Calculated properties

With r2SCAN+rVV10, we obtain for (cyclopentadienyl)tris(dimethylamido)hafnium adsorbed on a full inhibitor layer of butylphosphonic acid (bound by BuPO3H2 → PC4H10O3* + ½ H2; 5.7 per nm²), less one molecule per cell, on bare Ru(0001) (1.57 nm² cell) (remark: the reference layer relaxed to a lower form) a minimum distance between hydrogen atoms of the molecule and hydrogen atoms of the inhibitors of 2.07 Å, a h(Hf) of the precursor above the uppermost heavy atom of the unperturbed layer of 2.7 Å and a Bader charge of the adsorbate of 0.02 e. With r2SCAN+rVV10, we obtain for pentakis(dimethylamido)tantalum adsorbed on a full inhibitor layer of acetic acid (bound by AcOH → C2H3O2* + ½ H2; 7.4 per nm²), less one molecule per cell, on bare W(110) (1.48 nm² cell) a minimum distance between hydrogen atoms of the molecule and hydrogen atoms of the inhibitors of 2.30 Å, a h(Ta) of the precursor above the uppermost heavy atom of the unperturbed layer of 4.5 Å and a Bader charge of the adsorbate of 0.01 e.